Simulation summary

## (OH + H)/AlN(10-10) (1 OH per top Al site, 1 H per top N site), etch step *Al + *OH + HCl(g) → *Al-Cl + H2O(g) (HCl turning OH into H2O), simulation box with 0.93 nm² in-plane area
r2SCAN+rVV10 results
remark: the saddle covers only a later part of the step; the surface is metastable, as it has a lower form
Al-Cl distance at the transition state (a bond that the reaction forms): 2.32 Å
O-H distance at the transition state (a bond that the reaction forms): 0.97 Å
scissile Cl–H bond length in the transition structure: 2.22 Å
scissile O–Al bond length in the transition structure: 2.53 Å